Formula & Case & Method & Remark & Result \\
\hline
reaction Rh(acac)(cod)* → Rh(cyclo[CCH2CH2CHCHCH2CH2CH])(acac)* + H* on Rh(100) & acac: acetylacetonate, cod: 1,5-cyclooctadiene & RPBE//rev-vdW-DF2 & this method puts whole depositions too far uphill & ΔEr (each adsorbed species calculated separately) -0.36 eV \\
the reaction SiI3N(C(CH3)(NCH3))(CH3)* → Me-amd* + SiI3* on Co/Si-terminated CoSi2(110) & Me-amd: N,N'-dimethylacetamidinate & r2SCAN+rVV10//rev-vdW-DF2 & not checked against measurements; a lower, chelated state may have been missed & ΔEr (each adsorbed species calculated separately) -2.13 eV \\
(110)-oriented GaP with a clean surface & etch step (*P)2(*PBr)GaBr → the surface without it + GaBr(g) (GaBr leaving; once the site has reacted with 1 Br2), simulation cell with a 1.25 nm² cross-section parallel to the surface & HSE06-D3(BJ)//r2SCAN+rVV10 & not checked against measurements & reaction energy including product desorption 3.38 eV; energy of the desorbed gaseous product relative to its adsorbed state 1.43 eV \\
Si(100)-(2×1), with one F on each dimer atom & etch step (*Ge)2(*SiF)SiF + F(g) → Si-F-Si, with the radical bridging the two atoms whose bond has parted (F• breaking the Si-Si dimer bond; Ge in place of two of the site's Si neighbours), 1.18 nm² cell & r2SCAN+rVV10 & not checked against measurements; the product isn't quite the equation's & energy of reaction at the most stable site found, referenced to the separated reactants -4.08 eV \\
bare bixbyite Y2O3(111) surface & ligand transfer O* + COF2 → O-COF* + F*, which hands F to a top Y atom (originally bonded to 5 O), simulation cell with a 1.94 nm² cross-section parallel to the surface & r2SCAN+rVV10 & not checked against measurements; a halogen has also taken the site of a surface O; the ligand ends on another atom & energy of reaction at the most stable site found, referenced to the separated reactants -4.30 eV \\
reaction Ru(acac)2(CO)2* + O* → Ru(acac)(CO)2* + CH3C(O)2CHC(CH3)O* on Ru(10-11) & acac: acetylacetonate & RPBE//rev-vdW-DF2 & this method puts whole depositions too far uphill & ΔEr (each adsorbed species calculated separately) -0.71 eV \\
CH2CCH* + O* → CHCCH* + OH* step on the (100) surface of Ir & - & r2SCAN+rVV10//rev-vdW-DF2 & not checked against measurements & ΔEr (each adsorbed species calculated separately) 0.23 eV \\
reaction TaH(NH2)Cp2* → TaHCp2(NH)* + H* on N-terminated ε-TaN(10-11) & - & optB88-vdW//rev-vdW-DF2 & this method puts whole depositions too far uphill; an adsorbate's ring lies on the surface, and has nearly left its metal & ΔEr (each adsorbed species calculated separately) -1.49 eV \\